Calculations on triclinic AgBrCl3Cu (#1) with rev-vdW-DF2 yield a formation energy from the elements of -0.5 eV per atom. Calculations on monoclinic S2Se2SiSn2 (#8) with HSE06 yield a formation energy from the elements of -0.5 eV per atom. Calculations on tetragonal FeGe3V4 (#140) with r2SCAN yield a formation energy from the elements of -0.3 eV per atom. Calculations on trigonal AuMn6NiTa4 (#164) with HSE06 (remark: doubtful: a missing or small moment may come from starting with too little spin, or none) yield a formation energy from the elements of 0.8 eV per atom. Calculations on monoclinic BiS6Sb3 (#11) with r2SCAN yield a formation energy from the elements of -0.3 eV per atom. Calculations on orthorhombic AlFe6Si5 (#71) with LDA (remark: doubtful: it includes the strain energy of another functional's geometry) yield a formation energy from the elements of -0.7 eV per atom. Calculations on HfTa2AlC2 (P63/mmc) with MS-PBEl (remark: doubtful: it includes the strain energy of another functional's geometry) yield a formation energy from the elements of -0.7 eV per atom. With r2SCAN, we obtain for orthorhombic CdSb2Sr2 (#36) a formation energy from the elements of -1.0 eV per atom. Calculations on a two-dimensional crystal of monoclinic HfNb2S8Ta (#12) (1L) with rVV10 yield a formation energy from the elements of -1.2 eV per atom. Calculations on monoclinic ordered In0.75Ga0.25Te0.625Se0.125S0.25 (#8) with PBEsol+D3 (remark: doubtful: it includes the strain energy of another functional's geometry) yield a formation energy from the elements of -0.4 eV per atom. With PBEsol, we obtain for orthorhombic NbO8TiW2 (#65) a formation energy from the elements of -2.4 eV per atom. Calculations on tetragonal Ge2Mo3Si4 (#139) with BEEF-vdW (remark: doubtful: it includes the strain energy of another functional's geometry) yield a formation energy from the elements of -0.3 eV per atom. With r2SCAN, we obtain for tetragonal NbO5Ta (#129) (remark: doubtful: two programs disagree under PBEsol) a formation energy from the elements of -3.0 eV per atom. Calculations on cubic EuHg (#221) with PET-OMat-S (machine-learned potential) yield a formation energy from the elements of -0.6 eV per atom. Calculations on rhombohedral Au2GeSb (#166) with HSE06 (remark: doubtful: it includes the strain energy of another functional's geometry) yield a formation energy from the elements of 0.1 eV per atom. Calculations on tetragonal Ni2ScZn (#123) with MACE-MPA-0 (machine-learned potential) yield a formation energy from the elements of -0.4 eV per atom. With SCAN+rVV10, we obtain for monoclinic I2Se2Zr (#12) (remark: doubtful: it includes the strain energy of another functional's geometry) a formation energy from the elements of -1.2 eV per atom. Calculations on orthorhombic AlNbRu3Ti (#38) with vdW-DF-cx (remark: doubtful: it includes the strain energy of another functional's geometry) yield a formation energy from the elements of -0.6 eV per atom. With optB88-vdW, we obtain for tetragonal AuIr2Si2 (#139) (remark: doubtful: it includes the strain energy of another functional's geometry) a formation energy from the elements of -0.4 eV per atom. With HSE06, we obtain for hexagonal AuC2SiTa4 (#187) (remark: doubtful: it includes the strain energy of another functional's geometry) a formation energy from the elements of -0.6 eV per atom. Calculations on Sc6As2S (C2/m) with SevenNet-l3i5 (machine-learned potential) yield a formation energy from the elements of -1.1 eV per atom. Calculations on monoclinic ordered Hf0.6Zr0.4S0.2Se1.8 (#8) with PET-OMat-S+D3(BJ) (machine-learned potential) yield a formation energy from the elements of -1.4 eV per atom. With optB86b-vdW, we obtain for a two-dimensional crystal of monoclinic PdTe4V (#8) (1L) (remark: doubtful: it includes the strain energy of another functional's geometry) a formation energy from the elements of -0.1 eV per atom. Calculations on monoclinic AlB2FeMn (#12) with r2SCAN yield a formation energy from the elements of -0.3 eV per atom.